Formula & Space group & Functional & Bulk modulus [GPa] \\
\hline
scandium aluminum gallium oxide (Sc$_2$AlGaO$_6$) & R3, No. 146 & SevenNet-0 (machine-learned potential) & 178 \\
intermetallic TiTaWMo & Cmm2, No. 35 & EAM (force field) & 201 \\